DFT results

CdZn₃S₃Se (Cm, No. 8), substitutional Sb impurity at the Se site, biaxially strained by +1.6% in the ordered crystal's own (001) plane, 1 out of 4 | r2SCAN+rVV10 | calculated largest spacing between adjacent energy levels near the Fermi level: 0.972 eV | calculated ε(lowest unoccupied) − ε(highest occupied): 0.000 eV
ordered AlAs₀.₂₅P₀.₇₅ (P4̄3m, No. 215) | PBE0@PBE | calculated largest spacing between adjacent energy levels near the Fermi level: 2.606 eV | calculated ε(lowest unoccupied) − ε(highest occupied): 2.606 eV